Relaxed structures from a DFT study of a Ga vacancy near the interface of Si3N4 on the polar faces of Al0.25Ga0.75N

They can include metastable forms and reference structures, such as a clean host or a free molecule. Learned potentials proposed many of the starting structures, and made any amorphous part.

A periodic cell (Al20Ga54H21N146Si50, charge +2, net moment 1 μB), relaxed in r2SCAN:
291
Lattice="11.4786 0 0 -0.4415 11.4701 0 -0.3003 -0.2072 23.7841" pbc="T T T"
H 7.327 10.283 0.028
N 10.204 1.194 0.481
N 0.048 6.626 0.538
N 9.179 4.404 0.682
N 7.001 1.968 0.802
N 3.841 2.706 0.842
N 0.758 3.518 0.84
N 6.101 5.018 0.779
N 10.574 9.67 0.837
N 4.313 11.069 0.779
N 8.316 7.36 0.932
N 5.258 8.031 0.934
N 2.138 8.886 0.856
N 1.647 0.403 0.964
N 3.114 5.793 0.969
N 7.485 10.407 1.018
Ga 8.754 2.489 1.246
Ga 10.152 7.846 1.338
Al 9.264 10.957 1.327
Ga 6.549 0.259 1.423
Ga 3.372 0.883 1.442
Al 0.415 1.669 1.354
Ga 5.698 3.178 1.404
Ga 10.957 4.863 1.401
Ga 1.8 7.036 1.376
Al 0.852 10.173 1.427
Ga 2.587 4.084 1.465
Ga 7.846 5.562 1.458
Al 4.777 6.257 1.467
Ga 3.914 9.32 1.508
Ga 7.002 8.619 1.561
N 0.37 1.731 3.281
N 8.806 2.495 3.269
N 10.977 4.822 3.321
N 10.12 7.818 3.308
N 0.874 10.051 3.346
N 9.244 10.912 3.255
N 6.544 0.181 3.384
N 3.506 0.932 3.396
N 5.678 3.303 3.372
N 2.591 4.034 3.418
N 7.843 5.53 3.389
N 4.843 6.309 3.398
N 1.751 7.09 3.385
N 3.912 9.298 3.443
N 6.97 8.591 3.477
Ga 1.698 0.421 3.919
Ga 10.111 1.218 3.95
Ga 7.012 1.991 3.93
Al 3.057 5.807 3.928
Ga 10.561 9.62 3.945
Ga 3.919 2.73 3.991
Ga 0.819 3.493 3.963
Ga 9.216 4.265 3.962
Al 6.109 5.035 3.989
Ga -0.014 6.582 3.992
Ga 8.355 7.322 3.993
Al 5.237 8.058 4.03
Al 2.151 8.829 4.012
Ga 7.472 10.413 3.984
Ga 4.359 11.123 4.04
N 1.707 0.417 5.91
N 10.111 1.185 5.917
N 7.005 1.929 5.916
N 3.918 2.716 5.943
N 0.796 3.502 5.927
N 9.268 4.273 5.931
N 6.141 5.019 5.888
N 3.019 5.813 5.871
N 5.224 8.105 5.925
N 2.177 8.812 5.932
N 10.549 9.599 5.918
N -0.003 6.512 5.952
N 8.372 7.336 5.951
N 7.44 10.424 5.956
N 4.383 11.1 6.003
Al 6.559 0.188 6.536
Ga 8.778 2.464 6.515
Ga 5.69 3.231 6.537
Ga 2.59 4.012 6.516
Al 11.011 4.761 6.521
Ga 7.903 5.543 6.521
Ga 4.797 6.29 6.516
Al 1.733 7.049 6.512
Ga 7.011 8.613 6.527
Al 3.911 9.337 6.529
Ga 3.464 0.931 6.566
Ga 0.401 1.699 6.556
Ga 10.163 7.808 6.553
Ga 0.839 10.106 6.559
Ga 9.232 10.873 6.559
N 11.029 4.718 8.419
N 1.737 7.031 8.428
N 3.938 9.293 8.429
N 6.543 0.193 8.451
N 3.417 0.958 8.546
N 0.429 1.64 8.539
N 8.779 2.46 8.474
N 5.656 3.27 8.509
N 2.638 3.959 8.486
N 7.877 5.572 8.502
N 4.861 6.287 8.485
N 10.199 7.792 8.539
N 7.002 8.587 8.517
N 9.239 10.843 8.541
N 0.826 10.122 8.568
Ga 9.234 4.271 9.009
Ga 8.413 7.373 9.049
Al 5.247 8.057 9.022
Ga 10.108 1.182 9.114
Ga 6.995 1.979 9.093
Al 3.922 2.714 9.102
Ga 0.879 3.443 9.124
Al 6.144 5.019 9.054
Ga 3.068 5.756 9.07
Ga 2.164 8.809 9.092
Ga 7.433 10.405 9.096
Ga 4.312 11.107 9.065
Al 1.709 0.389 9.177
Ga 0.026 6.466 9.172
Ga 10.547 9.568 9.206
N 9.267 4.35 10.938
N 5.234 8.071 10.913
N 3.93 2.72 11.009
N 6.209 5.032 10.955
N 3.029 5.783 11.022
N 4.242 11.024 11.014
N 1.617 0.342 11.11
N 10.072 1.248 11.069
N 7.063 1.998 11.069
N 0.847 3.444 11.132
N 8.616 7.631 11.118
N 2.158 8.741 11.07
N 7.386 10.458 11.063
Ga 11.087 4.965 11.375
N 10.33 9.443 11.356
Ga 6.418 0.215 11.602
Al 8.819 2.595 11.562
Ga 5.693 3.232 11.641
Ga 7.952 5.628 11.58
Ga 4.832 6.256 11.56
Ga 6.932 8.693 11.585
Al 3.921 9.247 11.586
Ga 3.439 0.922 11.725
Al 0.346 1.669 11.678
Al 1.781 6.998 11.653
Ga 2.63 3.999 11.779
N 9.771 8.173 11.804
Ga 9.03 11.059 11.845
Ga 0.951 10.025 11.937
N 9.861 7.936 13.201
H 3.569 1.084 13.29
H 0.215 1.477 13.251
N 10.784 5.304 13.324
N 6.071 0.08 13.434
N 8.959 2.981 13.36
N 6.901 8.314 13.428
N 8.076 5.809 13.477
N 4.999 6.126 13.454
N 1.369 7.182 13.463
N 4.02 8.713 13.536
N 2.949 4.307 13.634
N 5.568 3.173 13.732
N 9.004 0.026 13.818
H 0 4.656 13.762
N 1.52 9.821 13.825
Si 9.168 4.604 13.883
H 4.226 9.65 13.929
H 6.537 3.429 13.957
Si -0.23 6.903 13.993
Si 8.285 7.451 13.955
Si 5.429 7.639 14.049
H 0.419 2.705 14.223
Si 4.541 4.675 14.218
Si 2.365 8.362 14.314
H 9.305 11.015 14.391
Si 5.606 1.402 14.487
Si 6.933 11.245 14.498
Si 8.837 1.778 14.567
N 0.521 3.47 14.904
Si 2.153 3.931 15.088
Si 0.872 10.642 15.114
N 7.265 1.443 15.155
N 1.509 0.841 15.368
N 9.225 4.384 15.541
N 10.647 10.685 15.518
N 8.468 7.942 15.62
N 10.1 1.886 15.75
N 3.346 2.774 15.691
N -0.429 6.889 15.74
N 5.674 7.688 15.744
N 4.644 0.507 15.77
N 6.557 10.217 15.77
N 4.687 4.868 15.941
Si 10.624 3.507 15.979
N 2.788 8.066 15.978
Si -0.115 0.844 16.139
Si 3.005 1.215 16.141
H 9.046 5.16 16.165
N 1.928 5.303 16.192
Si 7.018 8.639 16.271
Si 9.781 7.644 16.703
Si 4.351 7.952 16.744
N 1.261 10.042 16.734
Si 4.511 3.379 16.841
Si 5.243 10.898 16.785
H 6.423 2.131 16.946
Si 0.476 5.81 16.939
Si 3.406 5.423 17.041
Si -0.389 10.233 17.147
N 11.071 4.262 17.415
N 4.216 9.6 17.363
Si 2.483 9.191 17.452
N 5.67 2.405 17.582
H 6.795 6.066 17.654
N 2.578 1.38 17.784
N 10.262 8.952 17.763
N -0.158 0.348 17.851
N 9.38 6.465 17.869
N 4.022 6.729 17.936
N 6.829 0.149 18.02
N 3.447 4.034 18.037
N 7.083 8.794 17.979
H 2.047 0.632 18.203
N 0.583 6.8 18.37
H 8.715 2.177 18.561
Si 7.915 6.014 18.609
Si 7.357 10.391 18.724
Si 2.654 2.755 18.797
Si 10.058 3.917 18.875
Si 5.89 1.306 19.012
N 9.651 2.24 18.954
N 8.349 4.457 19.165
Si 10.552 6.543 19.171
N 2.089 8.87 19.174
Si 10.352 0.714 19.276
N 8.964 10.703 19.342
Si 10.086 9.32 19.483
Si 6.492 8.143 19.554
Si 4.255 6.296 19.665
N 4.965 -0.046 19.802
N 1.28 3.042 19.821
Si 1.58 7.288 19.765
N 10.929 5.016 19.886
N 3.811 2.319 19.968
N 5.405 4.924 20.006
N 2.535 5.88 20.096
N 7.491 6.875 20.066
N 9.879 7.783 20.131
N 4.882 7.942 20.101
N 6.399 2.505 20.221
N 6.631 9.769 20.156
Si 7.106 4.077 20.281
N 2.131 0.336 20.357
N -0.046 9.906 20.429
Si 1.704 10.08 20.432
Si 1.11 4.673 20.457
Si 4.89 3.39 20.614
Si 4.77 9.75 20.65
Si 3.764 0.756 20.652
Si 1.117 1.61 20.91
H -0.406 10.72 20.948
N 10.977 0.948 20.992
Si 8.687 7.38 21.304
H 0.137 8.242 21.35
N 0.683 7.381 21.385
N 3.126 9.887 21.521
Si 7.251 10.102 21.763
N 8.361 0.289 22.015
N 7.346 4.341 22.025
N 0.761 4.838 22.169
N 9.543 6.04 22.203
N 8.2 8.752 22.157
N 4.068 0.946 22.331
N 4.508 3.655 22.273
N 5.523 10.151 22.25
H 7.557 0.832 22.355
Si 9.801 1.26 22.377
N 1.667 2.304 22.396
N 10.107 3.041 22.381
H 5.467 6.147 22.41
Si -0.17 6.252 22.491
Si 8.956 4.412 22.686
Si 5.766 4.756 22.807
Si 4.045 10.828 22.809
Si 3.424 2.416 22.904
Si 0.37 3.358 22.898
H 1.914 8.667 23.618
H 10.23 9.445 23.596
H 7.957 7.303 23.703
H 4.989 7.88 23.697

A periodic cell (Al20Ga54H21N146Si50, charge +3), relaxed in r2SCAN:
291
Lattice="11.4786 0 0 -0.4415 11.4701 0 -0.3003 -0.2072 23.7841" pbc="T T T"
H 7.274 10.309 0.019
N 10.192 1.197 0.471
N 0.035 6.629 0.539
N 9.169 4.404 0.677
N 6.984 1.975 0.791
N 3.829 2.712 0.835
N 0.744 3.52 0.836
N 6.085 5.023 0.769
N 2.119 8.895 0.841
N 10.555 9.676 0.823
N 4.299 11.076 0.773
N 8.297 7.363 0.92
N 5.235 8.037 0.904
N 1.632 0.415 0.973
N 3.089 5.796 0.977
N 7.463 10.416 1.005
Ga 8.738 2.494 1.242
Ga 10.128 7.853 1.335
Al 9.242 10.961 1.319
Ga 6.533 0.267 1.427
Ga 3.37 0.891 1.442
Al 0.385 1.684 1.355
Ga 5.683 3.186 1.403
Ga 10.941 4.867 1.403
Ga 7.832 5.564 1.449
Ga 1.77 7.053 1.38
Al 0.826 10.171 1.419
Ga 2.564 4.071 1.464
Al 4.773 6.268 1.455
Ga 6.979 8.625 1.54
Ga 3.899 9.326 1.493
N 9.219 10.92 3.245
N 0.349 1.742 3.268
N 8.781 2.502 3.25
N 10.954 4.831 3.315
N 10.091 7.828 3.299
N 0.846 10.066 3.333
N 6.518 0.194 3.374
N 3.48 0.943 3.385
N 5.654 3.306 3.36
N 2.567 4.046 3.405
N 7.814 5.531 3.369
N 4.811 6.315 3.374
N 1.726 7.098 3.369
N 6.936 8.598 3.449
N 3.89 9.31 3.419
Ga 1.674 0.438 3.919
Ga 10.087 1.231 3.937
Ga 6.99 1.999 3.934
Al 3.032 5.815 3.932
Ga 10.532 9.628 3.94
Ga 3.896 2.742 3.991
Ga 0.794 3.504 3.966
Ga 9.189 4.272 3.955
Al 6.079 5.041 3.977
Ga -0.045 6.592 3.989
Ga 8.314 7.325 3.968
Al 5.207 8.067 4.018
Al 2.133 8.843 3.988
Ga 7.439 10.415 3.967
Ga 4.335 11.131 4.035
N 1.683 0.445 5.896
N 10.088 1.213 5.894
N 6.98 1.937 5.908
N 3.883 2.733 5.935
N 0.767 3.517 5.92
N 9.237 4.282 5.91
N 6.095 5.023 5.866
N 2.983 5.824 5.852
N -0.043 6.534 5.946
N 8.309 7.331 5.907
N 5.184 8.111 5.904
N 2.159 8.832 5.891
N 10.519 9.611 5.928
N 7.402 10.428 5.929
N 4.355 11.114 5.99
Al 6.532 0.195 6.532
Ga 8.75 2.481 6.518
Ga 5.659 3.238 6.532
Ga 2.557 4.033 6.528
Al 10.974 4.771 6.519
Ga 7.858 5.539 6.507
Ga 4.758 6.296 6.516
Al 1.71 7.077 6.491
Ga 10.07 7.796 6.517
Ga 6.97 8.611 6.518
Al 3.885 9.349 6.523
Ga 0.847 10.128 6.506
Ga 9.179 10.915 6.503
Ga 3.444 0.949 6.566
Ga 0.373 1.719 6.567
N 6.529 0.191 8.443
N 10.987 4.752 8.408
N 1.716 7.088 8.375
N 3.902 9.315 8.418
N 3.404 0.976 8.537
N 0.403 1.667 8.546
N 8.755 2.467 8.469
N 5.621 3.255 8.496
N 2.597 3.986 8.493
N 7.813 5.53 8.454
N 4.811 6.288 8.474
N 10.031 7.812 8.519
N 6.938 8.593 8.481
N 0.831 10.161 8.534
N 9.195 10.891 8.497
Ga 10.53 9.602 8.808
Ga 9.203 4.284 9.011
Al 6.086 5.003 9.042
Al 5.192 8.062 9.01
Ga 10.083 1.209 9.137
Ga 6.973 1.976 9.092
Al 3.887 2.738 9.101
Ga 0.833 3.49 9.142
Ga 3.003 5.796 9.094
Ga -0.034 6.554 9.055
Ga 2.147 8.826 9.127
Ga 7.41 10.387 9.084
Ga 4.299 11.117 9.063
Al 1.704 0.436 9.185
Ga 8.242 7.305 9.178
N 9.196 4.336 10.942
N 6.146 4.991 10.941
N 0.132 6.498 10.905
N 5.196 8.059 10.897
N 3.91 2.762 11.008
N 2.99 5.831 11.048
N 7.437 10.353 11.048
N 4.261 11.037 11.014
N 1.694 0.442 11.121
N 10.051 1.252 11.091
N 7.043 1.954 11.07
N 2.184 8.815 11.1
N 0.82 3.441 11.151
Ga 6.994 8.503 11.449
Ga 10.99 4.859 11.498
Ga 7.885 5.708 11.463
Ga 4.795 6.248 11.547
Ga 6.455 0.141 11.592
Al 8.777 2.595 11.574
Ga 5.684 3.223 11.625
Al 3.946 9.254 11.6
Ga 3.5 0.981 11.706
Al 0.341 1.677 11.688
Al 1.678 7.072 11.681
Ga 2.599 4.051 11.77
Ga 9 11.08 11.926
N 10.527 9.796 12.008
Ga 1.09 10.161 11.975
N 10.801 8.706 12.621
H 3.794 1.159 13.305
H 0.205 1.484 13.266
N 6.097 0.032 13.429
N 8.918 3.008 13.378
N 10.833 5.233 13.437
N 8.224 5.924 13.377
N 10.107 7.952 13.415
N 6.981 8.332 13.367
N 5.057 6.112 13.45
N 1.49 7.135 13.583
N 4.097 8.702 13.553
N 5.571 3.164 13.721
N 2.969 4.292 13.667
N 8.993 0.069 13.86
H 6.549 3.389 13.939
H 0.006 4.545 13.866
Si 9.181 4.632 13.89
Si 8.378 7.536 13.944
H 4.313 9.641 13.932
N 1.672 9.857 13.872
Si 5.507 7.636 14.023
Si -0.088 6.789 14.119
Si 4.582 4.67 14.216
H 0.447 2.673 14.288
Si 2.451 8.358 14.342
Si 5.559 1.371 14.424
H 9.311 11.058 14.4
Si 6.937 11.254 14.52
Si 8.801 1.803 14.587
N 0.546 3.425 14.987
Si 2.166 3.931 15.132
Si 0.934 10.631 15.132
N 7.219 1.45 15.153
N 1.527 0.838 15.377
N 10.692 10.662 15.517
N 9.199 4.387 15.561
N 8.517 7.95 15.638
N 3.357 2.777 15.722
N 5.73 7.684 15.734
N 4.647 0.492 15.774
N 10.082 1.877 15.766
N -0.373 6.818 15.84
N 6.589 10.214 15.79
N 4.724 4.859 15.946
Si 10.602 3.497 16.011
N 2.845 8.052 16.023
Si -0.112 0.834 16.123
Si 3.022 1.201 16.147
H 9.04 5.163 16.19
N 1.954 5.281 16.253
Si 7.062 8.635 16.283
Si 9.822 7.623 16.729
Si 4.556 3.374 16.846
Si 4.414 7.946 16.755
N 1.304 10.043 16.763
Si 5.269 10.896 16.786
H 6.432 2.09 16.927
Si 0.498 5.769 17.01
Si 3.455 5.426 17.054
Si -0.352 10.226 17.151
N 4.262 9.594 17.386
N 11.06 4.24 17.454
Si 2.527 9.176 17.464
N 5.696 2.375 17.581
H 6.81 6.059 17.673
N -0.147 0.342 17.847
N 2.592 1.377 17.791
N 10.308 8.94 17.78
N 9.396 6.468 17.91
N 6.858 0.143 18.03
N 4.088 6.72 17.953
N 7.11 8.783 17.994
N 3.498 4.027 18.051
H 1.999 0.654 18.174
N 0.604 6.77 18.431
H 8.74 2.155 18.515
Si 7.931 6.008 18.626
Si 7.38 10.382 18.732
Si 2.673 2.751 18.801
Si 10.06 3.899 18.905
Si 5.917 1.29 19.015
N 9.644 2.223 18.975
N 8.36 4.45 19.184
Si 10.566 6.528 19.21
N 2.119 8.856 19.189
Si 10.364 0.705 19.275
N 8.986 10.689 19.351
Si 10.111 9.317 19.485
Si 6.511 8.145 19.564
Si 4.284 6.298 19.68
N 4.984 -0.051 19.808
N 1.301 3.042 19.826
Si 1.607 7.281 19.791
N 10.937 4.997 19.92
N 3.823 2.316 19.972
N 5.429 4.92 20.014
N 2.568 5.875 20.119
N 7.511 6.879 20.085
N 4.906 7.94 20.122
N 6.405 2.501 20.22
N 9.892 7.786 20.159
N 6.647 9.769 20.164
Si 7.118 4.07 20.291
N 2.143 0.33 20.353
N -0.025 9.896 20.441
Si 1.724 10.075 20.431
Si 1.131 4.667 20.472
Si 3.776 0.753 20.647
Si 4.897 3.387 20.617
Si 4.787 9.747 20.657
Si 1.125 1.601 20.908
N 10.988 0.941 20.992
H -0.39 10.703 20.968
Si 8.695 7.38 21.329
N 0.686 7.373 21.399
H 0.162 8.248 21.373
N 3.139 9.887 21.525
Si 7.262 10.107 21.77
N 8.363 0.295 22.003
N 7.346 4.336 22.03
N 0.776 4.836 22.183
N 9.546 6.034 22.209
N 8.207 8.756 22.172
H 7.559 0.839 22.339
N 4.073 0.949 22.326
N 4.505 3.656 22.269
N 5.533 10.158 22.255
Si 9.803 1.262 22.373
N 1.664 2.294 22.398
N 10.108 3.042 22.372
H 5.465 6.147 22.397
Si -0.169 6.246 22.505
Si 8.955 4.408 22.69
Si 5.764 4.758 22.803
Si 4.051 10.833 22.81
Si 3.423 2.416 22.899
Si 0.364 3.353 22.896
H 1.891 8.67 23.603
H 10.199 9.445 23.582
H 7.938 7.307 23.692
H 4.966 7.886 23.667

A periodic cell (Al20Ga54H21N146Si50, charge +3), relaxed in r2SCAN:
291
Lattice="11.4786 0 0 -0.4415 11.4701 0 -0.3003 -0.2072 23.7841" pbc="T T T"
H 7.316 10.282 0.03
N 10.202 1.193 0.482
N 0.047 6.625 0.539
N 9.178 4.403 0.683
N 7 1.968 0.807
N 3.841 2.705 0.843
N 0.757 3.516 0.842
N 6.099 5.017 0.78
N 10.572 9.669 0.838
N 4.312 11.069 0.78
N 8.313 7.359 0.934
N 5.255 8.031 0.936
N 2.136 8.886 0.856
N 1.645 0.403 0.969
N 3.111 5.792 0.976
N 7.481 10.405 1.02
Ga 8.753 2.488 1.242
Ga 10.149 7.844 1.335
Al 9.261 10.957 1.323
Ga 6.547 0.259 1.422
Ga 3.371 0.882 1.44
Al 0.412 1.669 1.353
Ga 5.696 3.179 1.403
Ga 10.956 4.862 1.399
Ga 1.797 7.036 1.373
Al 0.849 10.172 1.425
Ga 2.585 4.081 1.464
Ga 7.844 5.56 1.456
Al 4.776 6.257 1.466
Ga 3.912 9.32 1.506
Ga 6.999 8.618 1.56
N 0.366 1.731 3.282
N 8.803 2.494 3.27
N 10.974 4.821 3.321
N 10.115 7.817 3.31
N 0.869 10.05 3.347
N 9.24 10.912 3.256
N 6.541 0.181 3.386
N 3.503 0.932 3.397
N 5.674 3.302 3.374
N 2.588 4.032 3.42
N 7.84 5.529 3.391
N 4.84 6.308 3.4
N 1.748 7.09 3.386
N 3.908 9.298 3.444
N 6.966 8.591 3.48
Ga 1.695 0.421 3.91
Ga 10.108 1.218 3.945
Ga 7.009 1.991 3.924
Al 3.054 5.805 3.921
Ga 10.557 9.62 3.937
Ga 3.916 2.729 3.987
Ga 0.816 3.492 3.959
Ga 9.214 4.264 3.956
Al 6.104 5.034 3.984
Ga -0.015 6.58 3.984
Ga 8.35 7.32 3.986
Al 5.231 8.058 4.025
Al 2.148 8.829 4.007
Ga 7.468 10.414 3.976
Ga 4.355 11.123 4.036
N 1.703 0.416 5.91
N 10.109 1.186 5.919
N 7.002 1.93 5.918
N 3.913 2.715 5.944
N 0.792 3.501 5.928
N 9.265 4.272 5.933
N 6.134 5.018 5.888
N 3.014 5.812 5.87
N 5.217 8.105 5.925
N 2.172 8.811 5.933
N 10.545 9.597 5.92
N -0.006 6.51 5.952
N 8.363 7.334 5.954
N 7.436 10.426 5.955
N 4.38 11.101 6.004
Al 6.554 0.19 6.529
Ga 8.774 2.463 6.509
Ga 5.684 3.229 6.53
Ga 2.586 4.012 6.509
Al 11.009 4.759 6.516
Ga 7.896 5.535 6.505
Ga 4.791 6.288 6.508
Al 1.729 7.049 6.505
Ga 10.16 7.803 6.529
Ga 7 8.617 6.506
Al 3.905 9.339 6.522
Ga 0.837 10.106 6.547
Ga 9.227 10.875 6.546
Ga 3.46 0.931 6.559
Ga 0.4 1.698 6.55
N 11.026 4.717 8.42
N 1.731 7.033 8.428
N 3.932 9.295 8.428
N 6.541 0.194 8.453
N 3.413 0.956 8.546
N 0.427 1.64 8.541
N 8.777 2.462 8.476
N 5.652 3.268 8.509
N 2.634 3.959 8.485
N 7.869 5.568 8.502
N 4.855 6.287 8.483
N 10.185 7.78 8.533
N 6.99 8.594 8.513
N 9.235 10.842 8.542
N 0.818 10.119 8.572
Ga 9.233 4.272 9.001
Al 6.132 5.016 9.047
Ga 8.389 7.371 8.976
Al 5.236 8.056 9.008
Ga 10.108 1.184 9.1
Ga 6.992 1.982 9.086
Al 3.917 2.714 9.095
Ga 0.878 3.442 9.12
Ga 3.062 5.755 9.063
Ga 2.16 8.81 9.085
Ga 7.431 10.409 9.08
Ga 4.309 11.108 9.056
Al 1.706 0.389 9.171
Ga 0.023 6.462 9.159
Ga 10.538 9.557 9.161
N 9.267 4.364 10.935
N 5.229 8.069 10.904
N 3.928 2.724 11.005
N 6.198 5.028 10.952
N 3.024 5.787 11.018
N 4.246 11.025 11.011
N 1.623 0.349 11.113
N 10.075 1.261 11.065
N 7.067 2 11.069
N 0.843 3.449 11.134
N 8.666 7.662 11.149
N 2.163 8.747 11.071
N 7.398 10.454 11.065
Ga 11.093 4.976 11.375
N 10.339 9.337 11.351
Ga 6.407 0.228 11.604
Al 8.817 2.615 11.559
Ga 5.686 3.228 11.644
Ga 7.927 5.588 11.596
Ga 4.822 6.252 11.561
Al 1.781 7.002 11.65
Ga 6.888 8.716 11.591
Al 3.925 9.249 11.584
Ga 3.449 0.936 11.723
Al 0.352 1.678 11.683
Ga 2.627 4.003 11.78
N 9.679 8.258 11.841
Ga 8.96 11.158 11.879
Ga 1.036 10.061 11.967
N 9.849 7.919 13.175
H 3.577 1.08 13.289
H 0.207 1.464 13.251
N 10.79 5.314 13.33
N 6.082 0.084 13.436
N 8.971 2.982 13.358
N 6.907 8.294 13.413
N 8.073 5.79 13.481
N 5.001 6.122 13.451
N 1.385 7.189 13.466
N 4.032 8.716 13.533
N 2.95 4.309 13.633
N 5.57 3.172 13.729
N 9.011 0.029 13.829
H 0.003 4.655 13.773
N 1.543 9.828 13.836
Si 9.181 4.599 13.892
H 4.243 9.651 13.929
H 6.538 3.43 13.957
Si -0.192 6.89 14.016
Si 8.271 7.422 13.965
Si 5.427 7.631 14.051
H 0.422 2.703 14.226
Si 4.54 4.672 14.221
Si 2.385 8.365 14.324
H 9.323 11.022 14.401
Si 5.604 1.405 14.493
Si 6.936 11.255 14.511
Si 8.841 1.794 14.582
N 0.522 3.476 14.897
Si 2.157 3.931 15.09
Si 0.881 10.645 15.124
N 7.27 1.451 15.157
N 1.513 0.844 15.369
N 9.231 4.379 15.547
N 10.653 10.683 15.515
N 8.475 7.941 15.611
N 3.353 2.773 15.686
N -0.422 6.891 15.743
N 5.682 7.689 15.741
N 4.649 0.505 15.769
N 10.109 1.886 15.752
N 6.563 10.217 15.769
N 4.691 4.868 15.939
Si 10.634 3.506 15.988
N 2.799 8.064 15.979
Si -0.109 0.842 16.146
Si 3.01 1.217 16.144
H 9.042 5.147 16.18
N 1.932 5.304 16.19
Si 7.024 8.641 16.276
Si 9.785 7.642 16.708
N 1.266 10.037 16.735
Si 4.516 3.38 16.844
Si 4.361 7.95 16.75
Si 5.247 10.899 16.793
H 6.434 2.138 16.955
Si 3.411 5.424 17.044
Si 0.486 5.803 16.953
Si -0.385 10.23 17.151
N 11.08 4.26 17.42
N 4.222 9.598 17.362
Si 2.49 9.19 17.461
N 5.673 2.404 17.583
H 6.801 6.061 17.652
N 2.579 1.383 17.783
N 10.262 8.951 17.761
N -0.153 0.345 17.851
N 9.384 6.46 17.866
N 4.029 6.728 17.937
N 6.83 0.149 18.02
N 3.448 4.034 18.035
N 7.088 8.793 17.979
H 2.057 0.631 18.208
N 0.587 6.801 18.372
H 8.705 2.18 18.602
Si 7.918 6.011 18.611
Si 7.36 10.392 18.728
Si 2.658 2.755 18.801
Si 10.062 3.914 18.884
Si 5.887 1.306 19.018
N 9.657 2.238 18.951
N 8.354 4.455 19.167
Si 10.555 6.541 19.174
N 2.093 8.869 19.176
Si 10.356 0.712 19.28
N 8.967 10.702 19.34
Si 10.088 9.319 19.487
Si 6.495 8.141 19.558
Si 4.261 6.294 19.671
N 4.967 -0.051 19.802
N 1.286 3.042 19.824
Si 1.584 7.288 19.772
N 10.935 5.015 19.888
N 3.824 2.313 19.961
N 5.408 4.921 20.005
N 2.54 5.879 20.097
N 7.494 6.873 20.066
N 9.88 7.781 20.13
N 4.885 7.941 20.101
N 6.406 2.503 20.223
N 6.635 9.768 20.157
Si 7.109 4.077 20.285
N 2.134 0.336 20.355
N -0.043 9.906 20.427
Si 1.706 10.081 20.435
Si 1.117 4.673 20.462
Si 4.895 3.388 20.616
Si 3.767 0.752 20.653
Si 4.772 9.748 20.653
Si 1.12 1.609 20.913
H -0.403 10.719 20.947
N 10.98 0.946 20.993
Si 8.69 7.377 21.306
N 0.685 7.38 21.386
H 0.139 8.242 21.351
N 3.128 9.887 21.521
Si 7.253 10.101 21.766
N 8.362 0.288 22.012
N 7.347 4.342 22.027
N 0.764 4.837 22.172
N 9.545 6.038 22.204
N 8.203 8.751 22.157
H 7.556 0.835 22.34
N 4.07 0.945 22.331
N 4.508 3.654 22.272
N 5.525 10.149 22.252
Si 9.801 1.259 22.377
N 1.668 2.302 22.398
N 10.107 3.04 22.38
H 5.464 6.147 22.411
Si -0.169 6.25 22.492
Si 8.957 4.41 22.687
Si 5.765 4.756 22.808
Si 4.046 10.828 22.811
Si 3.425 2.415 22.904
Si 0.371 3.357 22.898
H 1.912 8.667 23.618
H 10.225 9.443 23.596
H 7.953 7.302 23.705
H 4.988 7.88 23.698
